[HSE06] monoclinic HfO2 (P2_1/c, #14), sulfur–copper defect pair (S_O–Cu_i), charge +2, spin 1/2, on the O site with 3 Hf at a mean 2.08 Å, about C1 symmetry, nucleus: O with 1 Cu at 1.95 Å and 3 Hf at 2.14 to 2.18 Å, 1.95 Å from the atom with the most spin: ¹⁷O HFC principal value Aii (lowest in magnitude) = -15.0 MHz, ¹⁷O principal hyperfine coupling constant (middle by magnitude) = -15.0 MHz, ¹⁷O HFC principal value Aii (greatest in magnitude) = -61.7 MHz, core correction A1c to the ¹⁷O Fermi-contact hyperfine coupling = 12.5 MHz
[HSE06] ordered Hf0.5Zr0.5O2 (Pc, #7), substitutional yttrium impurity at the zirconium site, polar orthorhombic phase, Hf and Zr in alternate (001) planes, charge 0, spin 1/2, about C1 symmetry, nucleus: O with 2 Hf at 2.05 to 2.28 Å and 1 Zr at 2.18 Å, 2.39 Å from the atom with the most spin (remark: a lower, rearranged state exists): ¹⁷O HFC principal value Aii (lowest in magnitude) = 7.08 MHz, ¹⁷O principal hyperfine coupling constant (middle by magnitude) = 7.88 MHz, ¹⁷O HFC principal value Aii (greatest in magnitude) = -123 MHz, core correction A1c to the ¹⁷O Fermi-contact hyperfine coupling = 37.5 MHz
[HSE06] corundum (Al2O3), lanthanum–yttrium defect pair (La_Al–Y_Al), charge +1, spin 1/2, about C1 symmetry, nucleus: O with 4 Al at 1.82 to 1.98 Å, 2.76 Å from the atom with the most spin: ¹⁷O HFC principal value Aii (lowest in magnitude) = 0.42 MHz, ¹⁷O principal hyperfine coupling constant (middle by magnitude) = 0.46 MHz, ¹⁷O HFC principal value Aii (greatest in magnitude) = -10.6 MHz, core correction A1c to the ¹⁷O Fermi-contact hyperfine coupling = 2.88 MHz
[HSE06] monoclinic ZrO2 (P2_1/c, #14), germanium–hafnium defect pair (Ge_Zr–Hf_Zr), charge +1, spin 1/2, about C1 symmetry, nucleus: O with 1 Hf at 2.13 Å and 2 Zr at 2.21 to 2.22 Å, with the most spin: ¹⁷O HFC principal value Aii (lowest in magnitude) = 68.1 MHz, ¹⁷O principal hyperfine coupling constant (middle by magnitude) = 68.9 MHz, ¹⁷O HFC principal value Aii (greatest in magnitude) = -288 MHz, core correction A1c to the ¹⁷O Fermi-contact hyperfine coupling = 102 MHz